First-principles data

At the ωB97X-D3(BJ) level, the Ru(NH₂)Cl₃···NH₃ precursor complex on the gas-phase protolysis pathway to Ru(NH₂)₂Cl₂ + HCl (S = 0) shows a H-Cl distance (bond that the reaction forms) of 2.63 Å and a H-Cl Mayer bond order (bond that the reaction forms) of 0.03.
According to ωB97X-D3(BJ), the saddle point for the gas-phase MoO(NH₂)₂Cl₂ + NH₃ → MoO(NH₂)₃Cl + HCl protonolysis reaction (singlet pathway, elementary step 1 of 2) has a H-Cl distance (bond that the reaction forms) of 1.99 Å and a H-Cl Mayer bond order (bond that the reaction forms) of 0.25.